Computed values

At the r2SCAN on PBEsol geometries level, amorphous Al2La (melt-quenched) (remark: a learned potential made the glass) shows a rough share of the projected density of states at the Fermi level (on Al) of 24 % and a rough share of the projected density of states at the Fermi level (on La) of 76 %. According to r2SCAN+rVV10, the band of the symmetric Ru-O stretch of O bonded to In and three Ru (mixed with the O-In stretch of In bonded to two C and O; one mode per cell) at the reacting site after the step InMe3 → InMe2* + Me* on Ru(0001), with a quarter layer of O in hcp hollows (2×2) (A_cell = 1.0 nm²) (remark: the product may have lower forms) has a mean length of the stretching bonds of 2.076 Å, a Cartesian force constant between the bond's two atoms (along the bond) of 6.8 eV/Å² and a share of the named motion in the band of 51 %. At the r2SCAN+rVV10//rev-vdW-DF2 level, the reaction HfCp2* + H* → Hf(Cp)* + CpH* on Hf/N-terminated HfN(100) (remark: this method puts whole depositions too far uphill) shows a reaction energy (each species adsorbed separately) of 0.76 eV. At the LAK on r2SCAN geometries level, an O atom (bonded to 3 In; 2.74 Å from the defect) at an O vacancy holding one H (charge -1; as H on metal; the missing O was bonded to 2 In and 2 Zn; nearest metals Zn at 1.7 Å, In at 1.9 Å, Zn at 2.2 Å, In at 2.4 Å and Zn at 3.3 Å) in In-Ga-Zn oxide (amorphous, 3:1:1 metal atomic ratio) (remark: such values missed their lab check; a learned potential made the glass; it may ionize in a larger cell; metals trap two of the electrons, and in HSE06 such forms are almost never as stable as charge +1) shows a quadrupole coupling C_Q of ¹⁷O of 4.54 MHz. According to r2SCAN on HSE06 geometries, S on O's site next to Zr on Hf's site in monoclinic HfO2 in P21/c (charge +1, spin 1/2, on the O site with 3 Hf at a mean 2.08 Å, about C1 symmetry, nucleus: O with 3 Hf at 2.16 to 2.27 Å and 1 Zr at 2.23 Å, 2.82 Å from the atom with the most spin) (remark: this charge is never the stable one) has a quadrupole coupling eQVzz/h of ¹⁷O of -0.54 MHz and a net spin on the atom (in its Voronoi cell) of 0.054 electrons. At the hybrid DFT (HSE06) level, N_O near the a-HfO2/a-InGaZn4O7 interface (at a depth of 2.8 Å in amorphous HfO2 from interface 2, with 3 Hf and 1 Zn nearest neighbors) (remark: one site in one model) shows a net spin moment (charge state +3) of 0.00 μB, a length of the N atom's shortest bond, to O (charge state +3) of 1.225 Å and an intrinsic atomic orbital (IAO) charge of the N atom (charge state +3) of -0.09 e. At the binary-encounter-Bethe (BEB) theory on G0W0 levels//ωB97X-D3(BJ) level, gaseous TiH4 (name: titanium tetrahydride) (remark: not checked against measurements) shows a total electron-impact ionization cross section at 12 eV of 0.154 Å², a total electron-impact ionization cross section at 15 eV of 1.26 Å², a total electron-impact ionization cross section at 20 eV of 2.85 Å², a total electron-impact ionization cross section at 30 eV of 4.63 Å², a total electron-impact ionization cross section at 50 eV of 5.74 Å² and a total electron-impact ionization cross section at 70 eV of 5.90 Å². At the RPBE at r2SCAN's lattice level, the C_{O}–Y_{Zr} complex in ordered Hf0.5Zr0.5O2 in Pc (polar o-phase, alternating Hf/Zr (001) layers, q = -1, 4-coordinate O site, defect point group C1) shows a bond length C-O (at the defect) of 1.586 Å. According to rev-vdW-DF2, subsurface interstitial C under the Si-terminated C49-TiSi2(021) surface (axes a < c < b, 1.2 C atoms/nm², most stable site up to 2.37 Å deep) (remark: the real surface would probably be partly covered by its own adatoms) has a largest displacement of a host atom of 0.24 Å and a strain energy of the host lattice of 0.62 eV. According to r2SCAN ΔSCF on r2SCAN+rVV10 geometries, a C atom (bonded to 3 H and O; one of 4 alike) of intact adsorbed Ti(OMe)4 on (0001) surface of β-Si3N4 with NH2 and NH coverages of 6.0 and 6.0 nm⁻² (surface coverage 0.67 nm⁻²) (remark: its lab check passed, but had no case like this) has a core-level C 1s binding energy (from the vacuum level of the adsorbate-free surface, calibrated to one measured line) of 290.64 eV. According to r2SCAN+rVV10 on rescaled r2SCAN geometries, S migration by the interstitial mechanism in TaN in P-6m2 (at rest S takes a site of N and pushes that atom out) (remark: not checked against measurements; the small cell strains the interstitial, raising its energy; the small cell strains the saddle, raising its energy; a lower path may have been missed) has a migration barrier for diffusion in three dimensions (without zero-point energy) of 6.21 eV and a migration barrier for diffusion in three dimensions (with zero-point energy from r2SCAN) of 6.20 eV. At the DD-PBE0 on HSE06 geometries level, the B_{Si}–Mg_{Si} complex in 4H-silicon carbide in P6_3mc (4H polytype, charge +1, spin 1, on the quasi-cubic site of Si and the quasi-cubic site of Si, about C1 symmetry, nucleus: Si with 4 C at 1.87 to 1.90 Å, 1.87 Å from the atom with the most spin) shows a net spin on the atom (in its Voronoi cell) of 0.009 electrons. At the rev-vdW-DF2 level, Cl* on Ti(0001) (Cl coverage 1.9 atoms/nm², lowest-energy site) (remark: magnetic, but relaxed without spin) shows a vibrational frequency of Cl in the fixed host (lowest of three modes) of 129 cm⁻¹, a vibrational frequency of Cl in the fixed host (middle of three modes) of 132 cm⁻¹ and a vibrational frequency of Cl in the fixed host (highest of three modes) of 229 cm⁻¹. According to r2SCAN+rVV10, an isolated Ti adatom on monolayer WS2 under 1.5% biaxial tensile strain (remark: this method missed its lab check on metal adatoms) has an adsorption energy from the free atom (negative if bound) of -1.932 eV. According to HSE06 on r2SCAN geometries, an O atom (neighbours Ga at 1.83 Å (which has 4 O), Ga at 1.84 Å (4 O), Zn at 2.13 Å (4 O); 3.5 Å from the defect) at an O vacancy (charge +2; the missing O was bonded to 1 Ga and 2 Zn; nearest metals Ga at 1.9 Å, Zn at 2.6 Å, Zn at 3.0 Å, Ga at 3.0 Å and Zn at 3.6 Å) in amorphous Ga-Zn-O with Ga:Zn = 1:2 (remark: such values missed their lab check; a learned potential made the glass) has a quadrupole coupling C_Q of ¹⁷O of 5.60 MHz and a field-gradient asymmetry η of 0.64. According to ωB97M-V/SMD//B3LYP-D4, the cleavage of the Si–O bond in Si(CH2Cl)(CH3)2-OSiH3 (a model cluster for a silylated oxide or low-k dielectric) by aqueous HF2⁻ (plus 3 explicit H2O, etchant conc. 1 M, proceeding associatively) (remark: this method missed its lab check) has a Gibbs energy of the reactant complex relative to the separated reactants (25 °C) of 30.3 kJ/mol, a Gibbs energy of the first transition state relative to the separated reactants (Si-F forms and 2 H transfers, 25 °C) of 75.4 kJ/mol, a Gibbs energy of the intermediate relative to the separated reactants (adduct, 25 °C) of 69.9 kJ/mol and a Gibbs energy of the product complex relative to the separated reactants (25 °C) of 30.4 kJ/mol.